First-principles data

VZnGa2, (100)-oriented slab, film thickness ~9 Å by vdW-DF-C09 => average DOS within approximately ±0.2 eV of the Fermi level 0.727 states/eV per atom, electron spin polarization in an energy window around EF -1.11 %, maximum site-projected spin moment 1.759 μB
HfCu2In in Fm-3m, (110) surface, 8.9 Å film by WC => average DOS within approximately ±0.2 eV of the Fermi level 0.469 states/eV per atom
TiV5 in No. 65, (100) face, slab thickness = 4.3 Å by PBEsol => average DOS within approximately ±0.2 eV of the Fermi level 1.174 states/eV per atom
Ni5Cu in P4/mmm, (110) surface, 5.2 Å film by HSE06 (remark: doubtful: the cells may be in different spin or electronic states, so their differences needn't come from the stated change) => average DOS within approximately ±0.2 eV of the Fermi level 0.164 states/eV per atom, electron spin polarization in an energy window around EF 22.56 %, maximum site-projected spin moment 1.019 μB
Sc5BiTe4 in Immm by EV93 => average DOS within approximately ±0.2 eV of the Fermi level 0.697 states/eV per atom
CaMg3 in No. 194 by optB88-vdW => average DOS within approximately ±0.2 eV of the Fermi level 0.544 states/eV per atom
Sr2N2Cl in C2/c by PBEsol => average DOS within approximately ±0.2 eV of the Fermi level 0.421 states/eV per atom, modulus of rigidity (Hill average) 25.06 GPa, VRH Young's modulus 64.09 GPa, Poisson's ratio (Hill) 0.279, longitudinal acoustic velocity (polycrystalline average) 4.454 km s⁻¹, transverse wave speed cT in a polycrystalline solid 2.466 km s⁻¹
AuAg in No. 187, (11-20) face, slab thickness = 4.3 Å by r2SCAN => average DOS within approximately ±0.2 eV of the Fermi level 0.244 states/eV per atom
Sc6SiSe5, (010)-oriented slab, slab thickness ca. 12 Å, Miller indices {110} referred to the underlying cubic lattice by r2SCAN => average DOS within approximately ±0.2 eV of the Fermi level 0.578 states/eV per atom
Hf4C3N in No. 123 by r²SCAN+SOC => average DOS within approximately ±0.2 eV of the Fermi level 0.165 states/eV per atom
Au4Ag3Sn2 in No. 12, (100) face, slab thickness = 8.7 Å by PBEsol (remark: doubtful: the cells may differ in a second way, such as a distortion that only some of them made, so their differences needn't come from the stated change) => average DOS within approximately ±0.2 eV of the Fermi level 0.282 states/eV per atom
CaAgGe2, (010)-oriented slab, ca. 8 Å thick, in the ordered crystal's own setting by r2SCAN => average DOS within approximately ±0.2 eV of the Fermi level 0.424 states/eV per atom
CrAl3, (0001) film, about 9 Å thick, with Ga for the outermost Al by MS0 => average DOS within approximately ±0.2 eV of the Fermi level 0.501 states/eV per atom, electron spin polarization in an energy window around EF -15.05 %, maximum site-projected spin moment 3.178 μB
Fe3Co2Pt in No. 164, (10-10) face, slab thickness = 14.0 Å by r2SCAN => average DOS within approximately ±0.2 eV of the Fermi level 0.722 states/eV per atom, electron spin polarization in an energy window around EF -57.78 %
Sr2TcO4, (001)-oriented slab, approximately 13 Å thick, with Pb on the outermost Sr sites by r2SCAN => average DOS within approximately ±0.2 eV of the Fermi level 0.330 states/eV per atom
Mg4Pt2GaSi in No. 187, (11-20) face, slab thickness = 6.5 Å by r²SCAN+SOC => average DOS within approximately ±0.2 eV of the Fermi level 0.449 states/eV per atom
ZrIrSi, (100)-oriented slab, approximately 13 Å thick, with Sn on the outermost Si sites by HSE06 => average DOS within approximately ±0.2 eV of the Fermi level 0.535 states/eV per atom
Ti2GaC in No. 166, (11-20) face, slab thickness = 7.6 Å by r2SCAN => average DOS within approximately ±0.2 eV of the Fermi level 0.647 states/eV per atom
Pd2Te, (001)-oriented slab, approximately 12 Å thick, with Ni on the outermost Pd sites by HSE06 => average DOS within approximately ±0.2 eV of the Fermi level 0.469 states/eV per atom
BaRhTeO6 in No. 149, (11-20) face, slab thickness = 7.8 Å by HSE06 => average DOS within approximately ±0.2 eV of the Fermi level 0.204 states/eV per atom, electron spin polarization in an energy window around EF -100 %, maximum site-projected spin moment 0.609 μB
Ti3Ir in Immm by r²SCAN+SOC => average DOS within approximately ±0.2 eV of the Fermi level 0.986 states/eV per atom, ⟨vF⟩ 2.810 10⁵ m/s
RbMnP in No. 129, (100) face, slab thickness = 13.4 Å by PBEsol => average DOS within approximately ±0.2 eV of the Fermi level 0.687 states/eV per atom, electron spin polarization in an energy window around EF -24.87 %, maximum site-projected spin moment 2.532 μB
ordered ScSe0.8S0.2 in No. 71, (010) face, slab thickness = 5.3 Å by HSE06 => average DOS within approximately ±0.2 eV of the Fermi level 0.380 states/eV per atom
CaHf2Ir2 in No. 139, (100) face, slab thickness = 8.8 Å by HSE06 => average DOS within approximately ±0.2 eV of the Fermi level 0.666 states/eV per atom
TaRh8 in No. 139 by WC => average DOS within approximately ±0.2 eV of the Fermi level 1.153 states/eV per atom
RhPd4Zn5 in No. 123, (101) face, slab thickness = 5.9 Å by HSE06 => average DOS within approximately ±0.2 eV of the Fermi level 0.276 states/eV per atom
MgCu5 in No. 12, (100) face, slab thickness = 7.8 Å by r²SCAN+D3(BJ)-ATM => average DOS within approximately ±0.2 eV of the Fermi level 0.302 states/eV per atom
Co5Ga6 in Immm, (001) surface, 6.0 Å film by HSE06 => average DOS within approximately ±0.2 eV of the Fermi level 0.396 states/eV per atom
Au2Ag7Ga2 in No. 12, (010) face, slab thickness = 8.0 Å by HSEsol (remark: doubtful) => average DOS within approximately ±0.2 eV of the Fermi level 0.290 states/eV per atom
Ti4Co3 in No. 176, (0001) face, slab thickness = 10.5 Å by MS-B86bl => average DOS within approximately ±0.2 eV of the Fermi level 0.943 states/eV per atom
Cr2RhN in No. 160, (11-20) face, slab thickness = 8.0 Å by r2SCAN => average DOS within approximately ±0.2 eV of the Fermi level 0.974 states/eV per atom
Y5IrZn4 in No. 123 by r2SCAN => average DOS within approximately ±0.2 eV of the Fermi level 0.707 states/eV per atom